According to PBEsol, B2 CaCd [Pm-3m, No. 221] has a D(E) averaged from about 0.2 eV below to about 0.2 eV above EF of 0.642 states/eV per atom and a Fermi-surface average of vF of 7.032 10⁵ m/s.
According to PBEsol, BiLi [P4/mmm, No. 123] (under uniaxial strain of +2.4% in the [100] direction) has a D(E) averaged from about 0.2 eV below to about 0.2 eV above EF of 0.323 states/eV per atom and a Fermi-surface average of vF of 13.20 10⁵ m/s.